DFT results

Calculations on Te substituting for As (next to 2 Ga and 2 In) in InGa5P4As2 (Pm) (1 in 4) with r²SCAN yield a lattice parameter a of 6.972 Å, a length of lattice vector b of 3.969 Å, a c-axis lattice parameter of 9.780 Å, an average nearest-neighbor distance at the 4-coordinate dopant site of 2.730 Å and a per-atom volume change ΔV/V0 of 2.933 %.